Computed values

formula; system; functional; remark; principal ²⁷Al hyperfine coupling of smallest magnitude [MHz]; ²⁷Al principal hyperfine constant A_ii (middle in magnitude) [MHz]; largest-magnitude principal component of A(²⁷Al) [MHz]
2H-aluminum nitride; Hf-Zr pair (Hf_Al–Zr_Al), charge -1, spin 1/2, about Cs symmetry, nucleus: Al with 4 N at 1.80 to 1.92 Å, 3.22 Å from the atom with the most spin, mean of 2 alike; HSE06; the isotropic part lacks core polarization; 23.6; 23.7; 28.0
sapphire (alumina); C-Y pair (C_O–Y_Al), charge 0, spin 1, about C1 symmetry, nucleus: Al with 5 O at 1.84 to 2.02 Å and 1 C at 2.10 Å, 2.1 Å from the atom with the most spin; HSE06; the isotropic part lacks core polarization; 25.0; 25.3; 42.1